Simulation summary

Within revTPSS, Ti2SO (space group Imm2, orthorhombic) is found to have a calculated energy band gap of 0.00 eV. Within DFT-HSE06, ordered Ge0.25Si0.75 (space group P-4m2, tetragonal) (-3% equibiaxial strain in (001)) is found to have a calculated energy band gap of 0.58 eV.